{"formula": "tetragonal lead(II) oxide", "case": "oxygen monovacancy (V_O)", "xc": "r²SCAN+rVV10 with HSE06 band edges", "remark": "further charges may be stable", "transition level above valence band (+2/0) [eV]": 1.35, "transition level below conduction band (+2/0) [eV]": 0.54}
{"formula": "YAgTeS", "sg": "R-3m", "case": "(0001) surface plane, S termination above Y", "xc": "r²SCAN+rVV10", "outer atoms move out from slab middle (S) [Å]": 0.13}
{"formula": "In₂V₀.₁₂₅Ti₀.₈₇₅O₅", "sg": "Pnma", "case": "randomly mixed alloy", "xc": "r²SCAN+U", "formation energy [eV per atom]": -2.41}
{"formula": "BaSr₂MgSi₂O₈", "sg": "P-3m1", "case": "oxygen monovacancy (V_O), site 6i at 0.18 0.82 0.68", "xc": "DD-RSH-CAM", "remark": "further charges may be stable", "transition level above valence band (+2/0) [eV]": 4.81, "transition level below conduction band (+2/0) [eV]": 3.75, "transition level above valence band (0/-2) [eV]": 7.71, "transition level below conduction band (0/-2) [eV]": 0.84}
{"formula": "wurtzite AlN", "sg": "P63mc", "case": "Ni on Al's site", "xc": "r²SCAN with HSE06 band edges", "emission width at 300 K (electron capture at charge 0) [eV]": 0.57}
{"formula": "silver zinc gallium selenide AgZn₂GaSe₄", "sg": "I-42m", "xc": "r²SCAN with HSE06 band edges", "p type limit above valence band [eV]": 0.37, "n type limit below conduction band [eV]": 0.42}
{"formula": "lanthanum yttrium oxide La₁₁Y₅O₂₄", "sg": "C2", "case": "(110) surface plane, LaO₂ termination above Y₂O₂, LaO₂ and LaO₃, from the bulk band edges", "xc": "r2SCAN meta-GGA", "electron affinity [eV]": 1.28}
{"formula": "titanium niobium oxide TiNb₃O₆", "sg": "R-3", "case": "(21-34) surface plane, TiNb₃O₆ termination above TiNb₃O₆", "xc": "r²SCAN+U", "work function [eV]": 3.22}
{"formula": "TlBi2", "sg": "P6/mmm", "case": "(0001) surface, ending in half a plane of Tl over 2 Bi", "xc": "r²SCAN+rVV10", "surface energy [J/m²]": 0.48}
{"formula": "low-temperature monoclinic barium bismuthate", "sg": "P2₁/c", "case": "barium monovacancy (V_Ba), in the growth that favours it most", "xc": "r²SCAN with HSE06 band edges", "formation energy with Fermi level at valence band top (charge -2) [eV]": 2.74}
{"formula": "Ti2AlN", "sg": "P63/mmc", "case": "dilute Ge solute", "xc": "r2SCAN meta-GGA", "remark": "it replaces Al; with a chemical potential of -0.78 eV for the replaced atom", "heat of solution from its element [eV]": -0.93}
{"formula": "silver tetrachloroaurate (AgAuCl₄)", "sg": "C2/c", "case": "gold self-interstitial (Auᵢ)", "xc": "HSE06 hybrid DFT", "remark": "further charges may be stable", "transition level above valence band (+1/0) [eV]": 1.27, "transition level below conduction band (+1/0) [eV]": 0.50}
{"formula": "zirconium tin fluoride ZrSnF₆", "sg": "P2/c", "case": "(010) surface plane, Sn termination above 2 F", "xc": "r²SCAN+rVV10", "outer atoms move out from slab middle (Sn) [Å]": -0.14}
{"formula": "scandium vanadium iridium boride Sc₂VIr₅B₂", "sg": "P4/mbm", "case": "(110) surface plane, 2 V termination above ScIr₂", "xc": "r2SCAN meta-GGA", "work function [eV]": 3.91}
{"formula": "m-zirconium dioxide", "case": "carbon–fluorine defect pair (C_O–F_O)", "xc": "HSE06 hybrid DFT", "remark": "shallow levels aren't counted", "lowest stable charge [e]": -1}
{"formula": "pseudowollastonite (CaSiO3)", "sg": "C2/c", "case": "interstitial Si", "xc": "r²SCAN with HSE06 band edges", "remark": "further charges may be stable", "zero phonon line (hole capture at charge 0) [eV]": 4.53, "relaxation energy (hole capture at charge 0) [eV]": 1.64, "mean phonon energy (hole capture at charge 0) [meV]": 71, "lower bound on the Huang Rhys factor (hole capture at charge 0)": 22.9, "classical barrier to nonradiative capture (hole capture at charge 0) [eV]": 1.28, "emission peak if radiative (hole capture at charge 0) [eV]": 2.89}
{"formula": "IrSiSe", "sg": "P2₁/c", "xc": "r2SCAN meta-GGA", "nearest neighbours (Ir–Si) [Å]": 2.33, "nearest neighbours (Si–Se) [Å]": 2.44}
{"formula": "Hf₀.₆₁₉W₀.₃₈₁Se₂", "sg": "P-3m1", "case": "randomly mixed alloy", "xc": "r²SCAN+rVV10", "formation energy [eV per atom]": -1.06}
{"formula": "hafnium zirconium oxide Hf₃ZrO₈", "sg": "P-1", "case": "(10-2) surface plane, 4 O termination above 2 O, from the bulk band edges", "xc": "r2SCAN meta-GGA", "ionization energy [eV]": 6.27}
{"formula": "BiAsS₃", "sg": "Pnma", "case": "(101) surface plane, S termination above AsS and S, from the bulk band edges", "xc": "HSE06 hybrid DFT", "ionization energy [eV]": 6.31}
{"formula": "HZO (HfZrO₄)", "sg": "Pc", "case": "lanthanum–tantalum defect pair (La_Zr–Ta_Hf), an ordered alloy", "xc": "PBE0", "remark": "some electrons of La_Zr–Ta_Hf(-4) may be the host's own", "metastable transition level above valence band (-3/-4) [eV]": 5.53}
{"formula": "YB₂C", "sg": "Pbam", "case": "(010) surface plane, B termination above B and C", "xc": "r2SCAN meta-GGA", "surface energy [J/m²]": 2.38}
{"formula": "Pd₇Ga₃ intermetallic", "sg": "C2/m", "case": "neutral gallium monovacancy (V_Ga), site 4i at 0.19 0 0.16, Ga-rich", "xc": "r2SCAN meta-GGA", "formation energy [eV]": 2.47}
{"formula": "barium zinc arsenide Ba₂ZnAs₂", "sg": "Ibam", "case": "(010) surface plane, Ba termination above As, from the bulk band edges", "xc": "r²SCAN+rVV10", "electron affinity [eV]": 1.96}